Simulation summary

trigonal ordered SnS1.5Se0.5 (#156), neutral antisite S on the Sn sublattice (S_Sn) (site 2 of 4), 36 atoms per supercell by PBE+D3(BJ) → average outward relaxation of the first-neighbor shell around the defect -0.089 Å, maximum host-atom displacement Δr_max 0.139 Å
tetragonal FeB(110) surface (#141), 4.1 Å thick film by DFT-PBEsol → γ_surf 2.56 J/m²
AgIn (P-6m2), (11-20) surface, 8.1 Å film by DFT (r2SCAN) → vacuum work function 4.23 eV
Mo by revPBE → density of states N(E) averaged over approximately E_F ± 0.2 eV 0.622 states/eV per atom, average band velocity magnitude at E_F 7.962 10⁵ m/s
wurtzite SiC, neutral Li interstitial (Li_i), in-plane strain: -0.75% biaxial, plane: (0001), cell size: 48 atoms, μ_Si at the Si-rich limit by DFT-PBEsol (remark: doubtful: it includes the strain energy of another functional's geometry) → E_f 3.09 eV
cubic CdAu3 (#221), neutral O interstitial (O_i), Cd-rich environment, 32 atoms per supercell by rev-vdW-DF2 (remark: doubtful: it includes the strain energy of another functional's geometry) → E_f -0.01 eV
monoclinic CdMg5Se4S2 (#8) by DFT-PBEsol → average volume per atom 25.2 Å3/atom
rhombohedral Bi2Te3 (#166), two-dimensional crystal, number of layers: 3 by DFT (r2SCAN) → valence band maximum below the vacuum level 5.01 eV; vs measured: Bi2Te3 (R-3m): ionisation energy 5.3 eV (photoemission threshold)
orthorhombic NbTaHfC3(010) surface (#44), 9.0 Å thick film by DFT-PBE (remark: doubtful: it includes the strain energy of another functional's geometry) → γ_surf 1.46 J/m²
CsCl-type CsI, neutral I-site vacancy (V_I), 32 atoms per supercell by DFT-PBE (remark: doubtful) → net magnetic moment of the simulation cell (spin only) 0.935 μB
hexagonal W3NbS8 (#187), neutral S-site vacancy (V_S) (site 3 of 4), 36-atom cell, μ_i = μ_i(pure element) by PBE+D3(BJ) → E_f 3.63 eV
Cs2AgAlCl6 (Fm-3m), neutral Cs vacancy, 40-atom cell by DFT-PBEsol → maximum local spin moment 0.109 μB
InGaSe2 (P3m1), sheet, 1 layer by PET-OMat-S+D3(BJ) (machine-learned potential) → cleaving energy 0.31 J/m²
Hf2GeSiO8 (I-4m2), neutral O interstitial, 48-atom cell, from the pure elements by DFT (r2SCAN) (remark: doubtful: it includes the strain energy of another functional's geometry) → E_f 2.38 eV
tetragonal Au4V(110) surface (#87), 9.2 Å thick film by DFT-PBE → magnetic moment per atom 0.49 μB per atom
rhombohedral BiSbSe2Te (#160) by r²SCAN+D3(BJ) → hole effective mass (harmonic mean over directions) 0.120 m0
tetragonal ordered In0.25Ga0.25Al0.5N(100) surface (#82), 11.5 Å thick film by rVV10 → valence band maximum below the vacuum level 4.96 eV
orthorhombic ordered Si0.5Ge0.5 (#36), neutral antisite Ge on the Si sublattice (Ge_Si), biaxially strained by +2.4% in the (10-10) plane, cell of 32 atoms by rSCAN → computed largest energy gap near the Fermi level 0.345 eV, computed ε(lowest unoccupied) − ε(highest occupied) 0.345 eV; vs measured: Si0.5Ge0.5 (alloy, amorphous): optical gap 1.43 eV (film, hydrogenated a-Si,Ge:H, about 50 at.% Ge, magnetron sputtered, Tauc plot)
GaIn2NAs2 (I-4m2), (100) surface, 4.0 Å film by PBE+D3(BJ) → computed band gap 0.29 eV
tetragonal Ti2HfN3 (#139), neutral N-site vacancy (V_N) (next to 4 Hf and 2 Ti), 30 atoms per supercell by DFT-PBE → density of states N(E) averaged over approximately E_F ± 0.4 eV 0.410 states/eV per atom
monoclinic BiTlSSe(100) surface (#12), 15.1 Å thick film by DFT-PBE → valence band maximum below the vacuum level 4.29 eV
triclinic PbC2O4 (#2), two-dimensional crystal, number of layers: 2 by rev-vdW-DF2 → cleaving energy 0.56 J/m²
NbReS4, sheet by HSE06@PBE → valence band maximum below the vacuum level 6.01 eV
cubic ZrBaO3 (#221), Sr at the Ba position (Sr_Ba), substitution level 1/8 by rSCAN (remark: doubtful: it includes the strain energy of another functional's geometry) → ΔE_sub 0.15 eV
Al by DFT-PBE → lattice parameter along the a axis 4.043 Å, ρ 2.711 g/cm³, nearest-neighbor distance averaged over all atoms 2.859 Å, mean Al–neighbor distance (12 nearest neighbors) 2.859 Å; vs measured: a = 4.05 Å, density 2.7 g/cm³ (cast)
tetragonal Zn2BaAs2, Te at the As position (Te_As), substitution level 1/10 by PET-MAD-S 1.6 (machine-learned potential) → ΔE_sub -0.02 eV
trigonal NbTaVC3 (#156), neutral vanadium-site vacancy (v_V), 24-atom cell, μ_i = μ_i(pure element) by PET-MAD-S 1.6 (machine-learned potential) → E_f 4.49 eV
cubic SnTaBa2O6 (#225) by DFT-PBEsol → average volume per atom 14.9 Å3/atom
La2Zr2O7 (Fd-3m), Cl substituting for O (next to 4 La), 1 in 28 by revPBE → net magnetic moment of the simulation cell (spin only) 1 μB, maximum local spin moment 0.198 μB
rhombohedral PbMgSSe(11-20) surface (#160), 8.1 Å thick film by DFT (LDA) → valence band maximum below the vacuum level 5.37 eV
GeSi2O6 (C2), N substituting for O (site 1 of 3), 16.7% N by DFT-PBE → net magnetic moment of the simulation cell (spin only) 1 μB, maximum local spin moment 0.546 μB
PtPdGeSi (Pmc21) by revPBE → density of states N(E) averaged over approximately E_F ± 0.2 eV 0.251 states/eV per atom